Computed values

Within LAK on r2SCAN+rVV10 geometries, 2H-phase MoS2 (P63/mmc) with 1% I-for-S substitution (dopant concentration 3.7×10²⁰ cm⁻³) (ordered uncharged dopants in a bulk layered crystal, r2SCAN+rVV10-optimized lattice of the undoped material, spin-orbit effects ignored) (remark: not checked against measurements; its carriers are neither clearly free nor bound; the conduction band edge is ill-defined) is found to have a doping-induced shift of the lowest sublevel of the split conduction band edge (majority spin) of -0.196 eV, a fraction of the majority-spin conduction-band-edge spectral weight in the lowest of its split levels of 31 %, a doping-induced shift of the second-lowest sublevel of the split conduction band edge (majority spin) of 0.001 eV, a spectral weight of the second-lowest CBM-derived level (majority spin) of 37 %, a doping shift of the third-lowest level of the split conduction-band edge in the majority-spin channel of 0.042 eV and a spectral weight of the third-lowest level into which the conduction band edge splits, majority spin of 21 %. Within HSE06 on r2SCAN geometries, Se-substituted GaSb (F-43m, Sb-site dopant fraction 6.25%, dopant concentration 1.1×10²¹ cm⁻³) (ordered neutral dopants, r2SCAN+rVV10 lattice parameters of the pristine host, spin-orbit coupling neglected) (remark: not checked against measurements) is found to have a conduction band edge shift ΔE_c on doping (lowest split level) of -0.417 eV, a spectral weight of the lowest CBM-derived level of 83 %, an E(2nd-lowest split CBM level, doped) − E_CBM(undoped) of 0.722 eV and a fraction of conduction-band-edge spectral weight in the second lowest of the split levels of 10 %. InP (F-43m) with B on 3.12% of the In sites (6.1×10²⁰ cm⁻³) (periodic array of neutral dopants, at the undoped r2SCAN+rVV10 lattice, no spin-orbit coupling) was studied in LAK on r2SCAN geometries (remark: not checked against measurements), where its conduction band edge shift ΔE_c on doping (lowest split level) equals -0.201 eV, its spectral weight of the lowest CBM-derived level equals 81 %, its E(2nd-lowest split CBM level, doped) − E_CBM(undoped) equals 0.466 eV and its fraction of conduction-band-edge spectral weight in the second lowest of the split levels equals 16 %.